Calculated properties

With transition-state theory on optB88-vdW//r2SCAN+rVV10, we obtain for tetrakis(dimethylamido)hafnium adsorbed on a full inhibitor layer of C6H6 (bound by C6H6 → C6H5* + ½ H2; 2.7 per nm²), less one molecule per cell, on bare W(110) (1.48 nm² cell) (remark: not checked against measurements; with estimated vibrations) an Arrhenius activation energy Ea,des for desorption of the intact molecule, T = 250 °C of 1.17 eV, a log10 of the molecular desorption rate constant in s⁻¹ at 150 °C of 9.7 and a log10 of the molecular desorption rate constant in s⁻¹ at 250 °C of 12.4.
With transition-state theory on ωB97M-V//r2SCAN+rVV10, we obtain for Mo(CO)6 adsorbed on β-Si3N4(0001) with 6.0 OH and 6.0 NH per nm² (1.50 nm² cell) (remark: not checked against measurements; the slab has a lower form) an Arrhenius activation energy Ea,des for desorption of the intact molecule, T = 250 °C of 0.58 eV, a log10 of the molecular desorption rate constant in s⁻¹ at 150 °C of 10.1, a log10 of the molecular desorption rate constant in s⁻¹ at 250 °C of 11.5, a log10 of the molecular desorption rate constant in s⁻¹ at 350 °C of 12.4 and a log10 of the molecular desorption rate constant in s⁻¹ at 450 °C of 13.0.
With transition-state theory on ωB97M-V//r2SCAN+rVV10, we obtain for hexafluoroacetylacetone (enol) adsorbed on methylated amorphous SiO2 with 2.8 × 10¹⁴ Si-CH3/cm² and 1.4 × 10¹⁴ OH/cm² (SiOCH model) (cell footprint 1.45 nm²) (remark: not checked against measurements; one patch of a glass that a learned potential made; the slab may have a lower form) an Arrhenius activation energy Ea,des for desorption of the intact molecule, T = 250 °C of 0.76 eV, a log10 of the molecular desorption rate constant in s⁻¹ at 150 °C of 9.1, a log10 of the molecular desorption rate constant in s⁻¹ at 250 °C of 10.8, a log10 of the molecular desorption rate constant in s⁻¹ at 350 °C of 12.0 and a log10 of the molecular desorption rate constant in s⁻¹ at 450 °C of 12.8.
With transition-state theory on optB88-vdW//r2SCAN+rVV10, we obtain for tricarbonyl(trimethylenemethane)ruthenium adsorbed on a full inhibitor layer of (dimethylamino)trimethylsilane (bound by SiMe3(NMe2) + H* → SiC3H9* + C2H7N; 2.7 per nm²), less one molecule per cell, on amorphous Al2O3 with 7.2 OH per nm² (1.11 nm² cell) (remark: not checked against measurements; one patch of a glass that a learned potential made; the slab has a lower form; with estimated vibrations) an Arrhenius activation energy Ea,des for desorption of the intact molecule, T = 250 °C of 0.84 eV, a log10 of the molecular desorption rate constant in s⁻¹ at 150 °C of 7.5, a log10 of the molecular desorption rate constant in s⁻¹ at 250 °C of 9.5 and a log10 of the molecular desorption rate constant in s⁻¹ at 350 °C of 10.7.
With transition-state theory on optB88-vdW//r2SCAN+rVV10, we obtain for tricarbonyl(trimethylenemethane)ruthenium adsorbed on a full inhibitor layer of pentanenitrile (bound by BuCN → C5H8N* + ½ H2; 2.5 per nm²), less one molecule per cell, on Ru (0001), bare (cell footprint 1.57 nm²) (remark: not checked against measurements; with estimated vibrations) an Arrhenius activation energy Ea,des for desorption of the intact molecule, T = 250 °C of 2.84 eV, a log10 of the molecular desorption rate constant in s⁻¹ at 150 °C of -15.6, a log10 of the molecular desorption rate constant in s⁻¹ at 250 °C of -9.1 and a log10 of the molecular desorption rate constant in s⁻¹ at 350 °C of -4.8.
Calculations on tetrakis(tert-butoxo)hafnium adsorbed on a full inhibitor layer of bis(dimethylamino)dimethylsilane (bound by SiMe2(NMe2)2 + H* → SiC4H12N* + C2H7N; 1.7 per nm²) on amorphous HfO2 surface with an OH density of 6.7 nm⁻² (cell footprint 1.19 nm²) with transition-state theory on optB88-vdW//r2SCAN+rVV10 (remark: not checked against measurements; crowded by its periodic images; one patch of a glass that a learned potential made; with estimated vibrations) yield an Arrhenius activation energy Ea,des for desorption of the intact molecule, T = 250 °C of 1.45 eV, a log10 of the molecular desorption rate constant in s⁻¹ at 150 °C of 3.6, a log10 of the molecular desorption rate constant in s⁻¹ at 250 °C of 6.9 and a log10 of the molecular desorption rate constant in s⁻¹ at 350 °C of 9.1.